Crystal & Case & Functional & Remark & Result \\
\hline
fluorinated monoclinic HfO2(001), with 7.6 bridging F per nm², after adsorbing 5.7 HF per nm² & 1.05 nm² cell & r2SCAN+rVV10 & a rebuilt layer, which a real surface needn't reach; the starting surface has a lower form & ⟨q$_{Bader}$⟩, added H, CN_O = 1 0.65 e; mean H-O bond distance for added H coordinated to 1 O 0.972 Å \\
rearranged configuration of a-InGaZnO$_{4}$ with surface OH after HCl adsorption at 1.7 molecules/nm² & cell area 1.16 nm² & r2SCAN+rVV10 & a rebuilt layer, which a real surface needn't reach; one patch of a glass that a learned potential made & ⟨q$_{Bader}$⟩, added H, CN_O = 1 0.63 e; mean H-O bond distance for added H coordinated to 1 O 0.999 Å \\
initially bare anatase TiO2(101), after replacing 3.4 O per nm² by S & cell area 1.16 nm² & r2SCAN+rVV10 & - & ⟨q$_{Bader}$⟩, added S, CN_Ti = 2 -0.84 e; mean S-Ti bond distance for added S coordinated to 2 Ti 2.305 Å \\
Cl adsorbed on clean NiAl(110), coverage 17.3 nm⁻² & cell area 0.92 nm² & r2SCAN+rVV10 & a rebuilt layer, which a real surface needn't reach & ⟨q$_{Bader}$⟩, added Cl, CN_Al = 1 -0.80 e; mean Cl-Al bond distance for added Cl coordinated to 1 Al 2.079 Å \\
Ru(0001)-(2×2)-O (0.25 ML, hcp sites) after adsorption of 15.9 Cl/nm² & cell area 1.01 nm² & r2SCAN+rVV10 & a rebuilt layer, which a real surface needn't reach & ⟨q$_{Bader}$⟩, added Cl, CN_Ru = 2 -0.39 e; mean Cl-Ru bond distance for added Cl coordinated to 2 Ru 2.371 Å \\
F-covered Cu(111) at a coverage of 18.2 F atoms/nm², starting from the clean surface & cell area 0.66 nm² & r2SCAN+rVV10 & a rebuilt layer, which a real surface needn't reach & average net charge from Bader analysis per added F atom coordinated by 3 Cu and located over 0.6 Å lower than at least one of them -0.72 e; ⟨d(F–Cu)⟩ for added F with 3-fold Cu coordination and at least one bonded Cu more than 0.6 Å above it 2.048 Å \\
hydroxylated α-Al2O3(0001), with 15.3 bridging OH per nm², after replacing 15.3 OH per nm² by Cl & 1.37 nm² cell & r2SCAN+rVV10 & a rebuilt layer, which a real surface needn't reach & ⟨q$_{Bader}$⟩, added Cl, CN_Al = 2 -0.84 e; mean Cl-Al bond distance for added Cl coordinated to 2 Al 2.322 Å \\
H-covered Mo(110) at a coverage of 7.2 H atoms/nm², starting from the clean surface & cell area 0.84 nm² & r2SCAN+rVV10 & - & ⟨q$_{Bader}$⟩, added H, CN_Mo = 3 -0.49 e; mean H-Mo bond distance for added H coordinated to 3 Mo 1.992 Å \\
initially bare bixbyite In$_{2}$O$_{3}$(111) surface after replacement of 0.6 O/nm² with Cl (2 Cl per O replaced) & cell area 1.78 nm² & r2SCAN+rVV10 & - & ⟨q$_{Bader}$⟩, added Cl, CN_In = 2 -0.67 e; mean Cl-In bond distance for added Cl coordinated to 2 In 2.674 Å \\
wurtzite ZnO(0001) hydroxylated with 5.6 bridging OH per nm², after adsorption of 3.7 HF per nm² & cell area 1.08 nm² & r2SCAN+rVV10 & a rebuilt layer, which a real surface needn't reach; the polar slab has an unscreened field & ⟨q$_{Bader}$⟩, added H, CN_O = 1 0.65 e; mean H-O bond distance for added H coordinated to 1 O 0.989 Å \\
initially bare AlN(10-10), after adsorbing 4.3 HCl per nm² & 0.93 nm² cell & r2SCAN+rVV10 & - & ⟨q$_{Bader}$⟩, added Cl, CN_Al = 1 -0.83 e; mean Cl-Al bond distance for added Cl coordinated to 1 Al 2.141 Å \\
fluorinated (110) face of rutile-phase SnO$_{2}$ carrying 4.7 terminal and 4.7 bridging fluorine atoms per square nanometer, after exchange of 1.6 oxygen atoms per square nanometer for 2 F apiece & cell area 1.29 nm² & r2SCAN+rVV10 & a rebuilt layer, which a real surface needn't reach; sensitive to the slab's thickness & ⟨q$_{Bader}$⟩, added F, CN_Sn = 2 -0.73 e; mean F-Sn bond distance for added F coordinated to 2 Sn 2.128 Å \\
initially bare Si0.5Ge0.5(100), with buckled dimers (p(2×2)), after adsorbing 9.8 F per nm² & cell area 1.23 nm² & r2SCAN+rVV10 & a rebuilt layer, which a real surface needn't reach; one random arrangement of the alloy & ⟨q$_{Bader}$⟩, added F, CN_Si = 1 -0.87 e; mean F-Si bond distance for added F coordinated to 1 Si 1.587 Å \\
initially bare Ir(111), after adsorbing 3.9 I per nm² & 0.76 nm² cell & r2SCAN+rVV10 & - & mean q$_{Bader}$ of added I (fcc hollow, bonded to 3 Ir) -0.04 e; mean bonded I–Ir interatomic distance for added iodine occupying an fcc hollow and attached to 3 Ir 2.731 Å \\
α-cristobalite SiO2(101) with 4.9 single silanols per nm², after replacing 2.5 OH per nm² by Cl & 1.63 nm² cell & r2SCAN+rVV10 & - & ⟨q$_{Bader}$⟩, added Cl, CN_Si = 1 -0.78 e; mean Cl-Si bond distance for added Cl coordinated to 1 Si 2.034 Å \\
Cl/Si(100), coverage 13.5 Cl nm⁻², adsorbed on the clean p(2×2) buckled-dimer reconstruction & cell area 1.18 nm² & r2SCAN+rVV10 & a rebuilt layer, which a real surface needn't reach & ⟨q$_{Bader}$⟩, added Cl, CN_Si = 1 -0.76 e; mean Cl-Si bond distance for added Cl coordinated to 1 Si 2.054 Å \\